| formula | space group | method | remark | result |
|---|---|---|---|---|
| UO2(OH)2 | Pbca | r2SCAN+rVV10 | - | computed layer band gap 2.96 eV; computed layer band gap with spin-orbit coupling 2.45 eV |
| AuAsSe | P21/c | DFT-HSE06 | - | computed layer band gap 1.82 eV |
| RbTlZrS3 | P21/m | DFT-HSE06 | - | computed layer band gap 2.42 eV |
| NaBC$_6$H$_3$F$_5$ | No. 4 | DFT-HSE06 | - | computed layer band gap 5.19 eV |
| C12H8CdN10S2 | Aea2 | DFT-HSE06 | - | computed layer band gap 3.19 eV |
| C$_2$H$_5$ClZn | No. 61 | r2SCAN+rVV10 | - | computed layer band gap 4.18 eV; computed layer least direct gap 4.19 eV |
| PtTe2 | P63mc | DFT-HSE06 | - | computed layer band gap 1.05 eV |
| Ni2CrTe3 | P21/m | r2SCAN+rVV10 | - | computed layer band gap 0.00 eV |
| PdSr$_2$Ge | No. 160 | r2SCAN+rVV10 | - | computed layer band gap 0.00 eV |
| VMnS$_4$ | No. 12 | r2SCAN+rVV10 | - | computed layer band gap 0.00 eV |
| RuMnSe$_2$ | No. 115 | r2SCAN+rVV10 | - | computed layer band gap 0.00 eV |
| In$_2$Sb$_2$O$_5$Cl$_2$ | No. 2 | r2SCAN+rVV10 | - | computed layer band gap 4.05 eV; computed layer band gap with spin-orbit coupling 4.04 eV |
| GeSe | No. 63 | DFT-HSE06 | - | computed layer band gap 1.28 eV |
| C10H8Cl2N2OPb | C2 | DFT-HSE06 | - | computed layer band gap 2.59 eV |
| C$_8$H$_8$CuN$_4$NaO$_2$Se$_4$ | No. 14 | DFT-HSE06 | - | computed layer band gap 1.52 eV |
| RaB$_2$H$_6$ | No. 160 | r2SCAN+rVV10 | - | computed layer band gap 4.72 eV; computed layer band gap with spin-orbit coupling 4.65 eV |
| PtAg$_2$F$_6$ | No. 148 | DFT-HSE06 | - | computed layer band gap 4.32 eV |
| C$_5$H$_9$LiO$_2$ | No. 14 | DFT-HSE06 | - | computed layer band gap 6.64 eV |
| PdTeO3 | C2/m | DFT-HSE06 | - | computed layer band gap 1.45 eV |
| VCo$_2$S$_3$ | No. 11 | r2SCAN+rVV10 | - | computed layer band gap 0.32 eV |
| OsCu$_2$Cl$_6$ | No. 148 | r2SCAN+rVV10 | - | computed layer band gap 0.22 eV; computed layer least direct gap 0.27 eV; computed layer band gap with spin-orbit coupling 0.21 eV |
| BaCrC | P4/nmm | r2SCAN+rVV10 | - | computed layer band gap 0.00 eV |
| AgP10 | P-1 | DFT-HSE06 | - | computed layer band gap 1.90 eV |
| RuAgF$_7$ | No. 14 | DFT-HSE06 | - | computed layer band gap 2.67 eV |
| CdSr$_2$I$_6$ | No. 162 | DFT-HSE06 | - | computed layer band gap 4.07 eV |
| PtZnCl$_6$ | No. 5 | DFT-HSE06 | - | computed layer band gap 3.67 eV |
| Na$_2$Mg(SO$_3$)$_2$·2H$_2$O | No. 2 | DFT-HSE06 | - | computed layer band gap 5.63 eV |
| ErW(CN)$_8$·4H$_2$O | No. 129 | DFT-HSE06 | 4f levels left out | computed layer band gap 1.98 eV |
| La4Ir2Ag | R-3m | r2SCAN+rVV10 | - | computed layer band gap 0.00 eV |
| ReRbH$_2$Cl$_8$ | No. 2 | r2SCAN+rVV10 | - | computed layer band gap 0.19 eV; computed layer least direct gap within one spin 0.21 eV; computed layer band gap with spin-orbit coupling 0.23 eV |
| Cd$_2$CaBr$_6$ | No. 12 | DFT-HSE06 | - | computed layer band gap 4.70 eV |
| C$_6$H$_3$Ag$_2$ClO$_4$S | No. 14 | DFT-HSE06 | - | computed layer band gap 3.04 eV |